DFT results

PBEsol+D3(BJ) gives MgHg5Te6 (magnesium mercury telluride) (space group P3m1, No. 156) (uniaxially strained by +1.5% along [11-20]) an energy relative to the unstrained cell of 1.012 meV/atom and a uniaxial stress, positive in tension of 0.654 GPa. hybrid DFT (HSE06) gives CaCu4Sb2 (space group P42/mnm) a density of states within about 0.4 eV of the Fermi level of 0.165 states/eV per atom. HLE17 gives Ga7Bi2 (space group P-31m) a density of states within about 0.2 eV of the Fermi level of 0.475 states/eV per atom. r²SCAN+rVV10 gives Au2CuSn (space group Fm-3m) a volume of 17.5 Å³/atom.